Computed values

Within r2SCAN, TeOF₂ (space group P2₁, no. 4) is found to have a largest component of the Pockels tensor of 14.1 pm/V, a largest product of the cubed refractive index and the Pockels coefficient of 72.9 pm/V and a largest n³r divided by the dielectric constant along the field of 5.61 pm/V.